Q: What does r2SCAN+rVV10 give for one H2 molecule in a-As2Se3 (guest stationary in the most stable position of one cell, its centre 2.9 Å from the nearest atom of the empty glass, nearest guest–host pair H–Se at 2.87 Å) (remark: a learned potential made the glass)?
A: The harmonic wavenumber of the guest with the glass held still (highest mode) is 4280 cm-1, the harmonic wavenumber of the guest with the glass held still (2nd highest mode) is 350 cm-1, the harmonic wavenumber of the guest with the glass held still (3rd highest mode) is 270 cm-1, the harmonic wavenumber of the guest with the glass held still (4th highest mode) is 240 cm-1, the harmonic wavenumber of the guest with the glass held still (5th highest mode) is 210 cm-1 and the harmonic wavenumber of the guest with the glass held still (6th highest mode) is 180 cm-1.